Calculated properties

When a free-standing (001) film of 6 cation layers cut from polar orthorhombic (Pca21) Hf0.5Zr0.5O2 (polar axis c, Hf and Zr in alternate planes, at +3% biaxial strain, bare, faces named by its polarization as cut) is calculated with LDA on r²SCAN+rVV10 geometries (remark: not checked against measurements; the film left that phase as it relaxed, and what it became depends on the search), the surface excess energy per unit area, averaged over both sides and referenced to the equally strained crystal is 1.393 J m-2, the E − E_bulk(monoclinic P21/c, unstrained) is 576.7 meV per cation and the ΔE_vac (P+ surface minus P− surface) is 0.00 eV.

We ran LAK on r²SCAN geometries on an O atom (bonded to 4 Zn; 3.56 Å from the defect) at interstitial H (charge +1; as a hydroxyl; nearest metals Ga at 2.5 Å, Ga at 2.6 Å, Ga at 2.7 Å, In at 2.8 Å and Zn at 2.8 Å) in InGaZnO₄ quenched into the amorphous state at 270 K ps⁻¹ (remark: such values missed their lab check; a learned potential made the glass) and found that its ¹⁷O QCC (C_Q) is -0.77 MHz.

We ran r²SCAN+rVV10 on a free-standing (100) film of 8 cation layers cut from tetragonal (P42/nmc) HfO2 (indexed on a 3.6 × 3.6 × 5.2 Å cell, with 3 HF taken up on each face per 37 Å² cell) (remark: not checked against measurements; it may have no barrier to the lower form; only metastable) and found that its avg. cation Bader charge, cation layer no. 1 from surface, avg. of both faces is 2.69 e, its avg. cation Bader charge, cation layer no. 2 from surface, avg. of both faces is 2.68 e, its avg. cation Bader charge, cation layer no. 3 from surface, avg. of both faces is 2.67 e and its avg. cation Bader charge, cation layer no. 4 from surface, avg. of both faces is 2.67 e.

We ran HISS on substitutional F on the O site in amorphous In-Ga-O (In:Ga = 2:1) (at an O site originally bonded to Ga at 1.90 Å, In at 2.03 Å, In at 2.18 Å) (remark: a learned potential made the glass; not checked against measurements; one site in one model; includes a lasting rearrangement of the glass) and found that its charge-state transition level (-/+) under the CBM is -0.65 eV.

We ran B2GP-PLYP-D3(BJ)//ωB97X-D3(BJ) on the gas-phase dissociative ionization e⁻ + CH2=NH → CH2 + NH⁺ + 2 e⁻ (parent molecule: methanimine) (remark: this method's mean absolute error is over its lab check's limit; a ground state's spin is unsure) and found that its minimum energy thermochemically required for the reaction at 0 K is 20.12 eV.

When gaseous TaCl5(thf)⁺ (doublet, cation of: pentachloro(tetrahydrofuran)tantalum) is calculated with ωB97X-D3(BJ), the minimum center–ligand bond length r(Ta–Cl) is 2.235 Å, the center-to-ligand d_max(Ta–Cl) is 2.449 Å, the d(Ta–O) is 2.162 Å, the Cl-Ta-Cl bond angle (min.) is 62 deg, the ∠(Cl–Ta–Cl)_max is 155 deg and the smallest angle subtended at tantalum by its chlorine and oxygen neighbours is 83 deg.

When the second transition state in the aqueous cleavage of the Si-N bond of Si(NH2)3-NH2 (a cluster model of silicon nitride) by water (helped by H2PO4⁻) (3 further explicit waters, etchant at 1 mol/L, associative path; at this point: 2 H transfers) is calculated with B3LYP-D4/C-PCM, the length of the Si–N bond to the leaving group is 2.022 Å and the imaginary frequency (absolute value) is 1069 cm^-1.

When the ligand transfer F* + SiCl4 → Cl* + SiFCl3, which hands Cl to the added Al atom (originally bonded to 5 F; already with 2 Cl in place of as many F) on AlF₃/α-AlF₃(01-12) with one AlF₃ unit added (1.92 nm² cell) is calculated with ωB97M-V//r²SCAN+rVV10 (remark: r2SCAN+rVV10 missed its lab check on barriers; a higher saddle may lie on the way; other bonds change too; the barrier may be largely the molecule's release from another site; the product has a lower form), the largest cumulative energy rise from any state to a later one on the reaction and desorption pathway is 1.31 eV.

We ran r2SCAN on an O atom (bonded to 2 Ga and 1 Zn; 3.30 Å from the defect) at interstitial H (charge +1; as a hydroxyl; nearest metals Ga at 2.4 Å, Zn at 2.5 Å, Ga at 2.7 Å, Ga at 2.8 Å and Zn at 2.8 Å) in non-crystalline Ga-Zn oxide of metal composition Ga:Zn = 2:1 (remark: such values missed their lab check; a learned potential made the glass) and found that its ¹⁷O QCC (C_Q) is 5.89 MHz and its asymmetry parameter η of the electric field gradient tensor is 0.26.

When the gas-phase dissociation ScCp → Sc + Cp is calculated with B2GP-PLYP-D3(BJ)//ωB97X-D3(BJ) (remark: not checked against measurements), the bond dissociation energy at 0 K is 3.54 eV.

We ran LDA on Y-substituted wurtzite AlN (33.3% cation-site substitution) ((0001) film at +1% biaxial strain, one quasi-random Al32Y16N48 cell) (remark: not checked against measurements) and found that its piezoelectrically stiffened longitudinal sound velocity along the c axis is 7.84 km/s.

When the reaction Al* + 3 F* + 3 Ga(NMe2)3(g) → Al vacancy + Al(NMe2)3(g) + 3 GaF(NMe2)2(g) at a top Al atom (originally bonded to 2 O and 2 F) on am-Al₂O₃ with 7.2 F per nm² of surface (1.11 nm² cell) is calculated with r²SCAN+rVV10 (remark: this method missed its lab check on which materials etch; one patch of a glass that a learned potential made; the surface is metastable, as it has a lower form), the net reaction energy per atom removed is 4.29 eV.

We ran r²SCAN+rVV10 on a surface Ru atom (bonded to H and 9 Ru, and to C of the adsorbate; 1.2 Å below the adsorbate-free surface's top heavy atom) beside reacted AlMe3 (split into C2H6Al (on O and Ru) and CH3 (on Ru)) on Ru(0001) with one hcp-bound O atom per four top-layer Ru atoms (2×2 periodicity) (coverage 0.99 per nm²) (remark: other products may be lower) and found that its Ru–H bond length is 1.95 Å, its minimum bond distance r_min(Ru–Ru) is 2.57 Å, its maximum Ru–Ru bond length is 2.72 Å and its Ru–C bond length to the adsorbate is 2.31 Å.

When an O atom (bonded to 1 In and 3 Zn; 3.71 Å from the defect) at interstitial H (charge +1; as a hydroxyl; nearest metals Zn at 2.3 Å, In at 2.7 Å, Zn at 2.7 Å, Zn at 2.8 Å and In at 2.8 Å) in non-crystalline In-Zn oxide of metal composition In:Zn = 1:3 is calculated with LAK on r²SCAN geometries (remark: such values missed their lab check; a learned potential made the glass), the ¹⁷O QCC (C_Q) is 2.27 MHz.

We ran harmonic transition-state theory on rev-vdW-DF2 on PF₂O* → PF₂* + O* on Ir(111) (remark: this method missed its lab check on barriers) and found that its decadic logarithm of the forward rate coefficient in s⁻¹ at 200 °C is -5.8, its decadic logarithm of the forward rate coefficient in s⁻¹ at 300 °C is -2.5, its decadic logarithm of the forward rate coefficient in s⁻¹ at 400 °C is -0.2 and its log10 of the backward rate constant in site⁻¹ s⁻¹ at 300 °C and unit coverages is 1.2.

We ran scalar-relativistic r²SCAN on a homonuclear pair of neutral niobium atoms in isolation (lowest electronic state found, the interaction energy over the bare nuclei's repulsion) (remark: not checked against measurements) and found that its screening function χ at an internuclear separation of 1.3 Å is 0.00199, its screening function χ at an internuclear separation of 1.4 Å is 0.00116, its screening function χ at an internuclear separation of 1.5 Å is 0.000592, its screening function χ at an internuclear separation of 1.6 Å is 0.000223, its screening function χ at an internuclear separation of 1.8 Å is -0.000166 and its screening function χ at an internuclear separation of 2 Å is -0.000284.

We ran r²SCAN+rVV10 on the band of the rock of CH3 bonded to Al (the highest in wavenumber of 3 such; one mode per cell) at the reacting site after the step Si-H* + AlMe3 → Si-AlMe2* + CH4 on H-saturated Si(100)-2×1 (two H per dimer, one on each Si) (1.2 nm² cell) (remark: the product may have lower forms) and found that its harmonic normal-mode frequency is 729 cm^-1 and its harmonic freq. (deuterated, H → D) is 605 cm^-1.

When Lu-substituted wurtzite Ga₀.₇₅Sc₀.₂₅N (8.33% cation-site substitution) (stress-free, one quasi-random Ga32Sc12Lu4N48 cell) is calculated with r²SCAN+rVV10, the density is 5.793 g/cm³, the effective frequency of polar phonons polarised perpendicular to c is 532 cm^-1 and the effective polar phonon frequency along the c axis is 451 cm^-1.

When Al(CH₃)₂ClI* dissociation into Al(CH₃)ClI* and CH₃* on the Al-terminated θ-CuAl₂(001) surface is calculated with r²SCAN+rVV10//rev-vdW-DF2 (remark: the same calculation in rev-vdW-DF2 missed its lab check), the activation energy from the adsorbed reactant is 0.18 eV.

We ran HSE06 on Hf on Nb's site in B-Nb2O5 (C2/c) (with the pure elements as reservoirs) (remark: a hybrid suits this metal reservoir poorly; not checked against measurements) and found that its formation energy ΔE_f with the Fermi level at the center of the bandgap is -0.86 eV, its thermodynamically stable charge state at E_F = E_VBM + E_g/2 is -1 e and its formation energy at the VBM for charge state -1 is 1.23 eV.

When Cu(111) with adsorbed cyclo-C(O)CH₂CHCHCHCH₂CH₂CH is calculated with rev-vdW-DF2, the nearest surface Cu distance from adsorbate O is 2.08 Å, the nearest surface Cu distance from adsorbate C is 2.11 Å, the O-C bond length of the adsorbed species is 1.32 Å and the r_max(C–C), adsorbate-internal bonds is 1.52 Å.

We ran optB88-vdW//rev-vdW-DF2 on the reaction SiHI* → SiI* + H* on Si-terminated Mo5Si3(110) (remark: not checked against measurements) and found that its Δ_rE for separately adsorbed species is -0.20 eV.

We ran PBE0-D3(BJ) on gaseous [ZnMeF]2 and found that its dipole moment is 0.00 D, its E_HOMO is -7.98 eV, its theoretical E_LUMO − E_HOMO is 7.11 eV, its E_ZPVE is 199.0 kJ/mol, its S°(298 K) is 436 J/(mol K) and its calculated harmonic wavenumber of the strongest IR absorption band is 446 cm^-1.

When diffusion of the O vacancy along the (101) twin boundary in monoclinic ZrO2 (charge +2) is calculated with PBEsol (remark: not checked against measurements; no finite-size charge correction), the ΔE_m ([010]) is 1.27 eV, the ΔE_m ([-101]) is 0.69 eV and the minimum migration barrier over directions, relative to the bulk value is 0.01 eV.

When the reaction O-H* + WCl5 → O-WCl4* + HCl at a full inhibitor layer of (dimethylamino)trimethylsilane (bound by SiMe3(NMe2) + H* → SiC3H9* + C2H7N; 2.8 per nm²) on amorphous SiO₂ with 4.1 OH/nm² (1.45 nm² cell) is calculated with r²SCAN+rVV10 (remark: not checked against measurements; one patch of a glass that a learned potential made; the slab has a lower form), the apparent barrier (transition state vs. separated reactants) is 1.60 eV, the activation energy from the adsorbed state is 2.17 eV, the ΔE_TS = E_TS(with inhibitor) − E_TS(without inhibitor), best site on each surface is 2.14 eV, the ΔE_r for forming the adsorbed products from the non-interacting reactants is 1.01 eV and the ΔE_rxn (separated reactants → separated products) is 0.31 eV.

When a F–vacancy defect pair (F(C)–v(Si)) in 4H-silicon carbide (P6₃mc, no. 186) (4H polytype, charge 0, spin 1/2, on the hexagonal site of C and the quasi-cubic site of Si, about C1 symmetry, nucleus: Si with 4 C at 1.83 to 1.90 Å, 1.83 Å from the atom with the most spin, the 2nd highest in isotropic coupling's size of 3 such) is calculated with PBEsol on HSE06 geometries, the Voronoi spin population of the atom is 0.007 electrons.

When the aqueous reaction H2O + SiCl(OH)2(NHSiH3) → SiH3(NH2) + SiCl(OH)3 (undissociated molecules at 1 mol/L in pure water, no explicit solvent) is calculated with ωB97M-V/C-PCM//B3LYP-D4 (remark: checked against only a few measurements), the G(products) − G(reactants) at 25 °C is -38.2 kJ/mol.

When Ba₇Al₄Ge₉ (Fmm2, no. 42) (r2SCAN structure, axes c < a < b) is calculated with HSE06, the ballistic-limit conductance per cross-sectional area, current crossing the (001) plane is 0.178 ×10¹⁵ S/m², the ballistic-limit conductance per cross-sectional area, current crossing the (100) plane is 0.0719 ×10¹⁵ S/m², the ballistic-limit conductance per cross-sectional area, current crossing the (010) plane is 0.0841 ×10¹⁵ S/m², the ballistic-limit conductance per cross-sectional area, current crossing the (110) plane is 0.0777 ×10¹⁵ S/m², the ballistic-limit conductance per cross-sectional area, current crossing the (101) plane is 0.146 ×10¹⁵ S/m² and the ballistic-limit conductance per cross-sectional area, current crossing the (011) plane is 0.171 ×10¹⁵ S/m².

We ran RPBE//rev-vdW-DF2 on the reaction Rh(hfac)(CO)2(g) + 7 H2O(g) → Rh(s) + CF3CHO(g) + 5 CO2(g) + 11/2 H2(g) + 3 HF(g) (hfac: hexafluoroacetylacetonate) (remark: this method missed its lab check, putting depositions too far uphill) and found that its ΔE_rxn (electronic) is -0.12 eV, its ΔG at 200 °C with each gas at 1 bar is -5.11 eV, its ΔG at 300 °C with each gas at 1 bar is -5.91 eV and its ΔG at 400 °C with each gas at 1 bar is -6.73 eV.

When oxidation by aqueous HO₂⁻ of the Ge–Ge bond in germanium modeled as a Ge(GeH₃)₃–GeH₃ cluster (3 further explicit waters, etchant at 1 mol/L, an alternative to the lowest path found, one-step oxidation) is calculated with LC-ωPBE-D3(BJ)/SMD//B3LYP-D4 (remark: this method missed its lab check; ωB97M-V's barriers for Ge and SiGe are far above those from measured etch rates), the overall free-energy barrier ΔG‡ (25 °C, largest climb from the reactants or any earlier minimum) is 149.0 kJ/mol.

When cyclo[C(CH2CH3)CH2CH2CH2CH] adsorbed on Ni/Si-terminated NiSi(111) is calculated with r²SCAN+rVV10//rev-vdW-DF2 (remark: the same calculation in rev-vdW-DF2 missed its lab check on binding energies), the free energy of adsorption with harmonic vibrational contributions at 200 °C and 10 Pa is -0.39 eV, the free energy of adsorption with harmonic vibrational contributions at 300 °C and 10 Pa is -0.09 eV and the free energy of adsorption with harmonic vibrational contributions at 400 °C and 10 Pa is 0.21 eV.

When gaseous NbCl5(PH3) (name: pentachloro(phosphine)niobium) is calculated with binary-encounter-Bethe (BEB) theory on Hartree-Fock orbitals with an ωB97M-V threshold (remark: not checked against measurements; Hartree-Fock's electronic state may differ from DFT's), the total electron impact ionisation cross-section at 12 eV is 0.256 Å², the total electron impact ionisation cross-section at 15 eV is 2.37 Å², the total electron impact ionisation cross-section at 20 eV is 8.13 Å², the total electron impact ionisation cross-section at 30 eV is 15.8 Å², the total electron impact ionisation cross-section at 50 eV is 21.9 Å² and the total electron impact ionisation cross-section at 70 eV is 23.0 Å².